Calculated properties

Crystal, Case, Theory, ⁶⁷Zn quadrupolar coupling constant C_Q [MHz], Spin density integrated over the atom's Voronoi cell [electrons]
zinc(II) oxide, "vacancy–In complex (Va_Zn–In_Zn), charge +1, spin 1, about Cs symmetry, nucleus: Zn with 4 O at 1.93 to 2.02 Å, 2.02 Å from the atom with the most spin, mean of 2 alike", DD-PBE0 on HSE06 geometries, 17.8, 0.009